Simulation summary

r2SCAN+D3(BJ) predicts that alpha-BeCl2 (remark: without LO-TO splitting) has an ω_max(Γ) of 696 cm^-1.
PBEsol+D3 gives a 2D sheet of InGaTe2 (remark: doubtful) a conduction band minimum below the vacuum level of 3.83 eV.